DFT results

According to r2SCAN meta-GGA, monoclinic ordered Si0.5Ge2.5Sb4 (space group Pm) has a density of states within about 0.4 eV of the Fermi level of 0.310 states/eV per atom.

According to DFT (PBE), tetragonal Hf2ZrTiO8 (space group P-42m) (uniaxially strained by -0.8% along [100]) has a calculated smallest direct gap of 3.369 eV.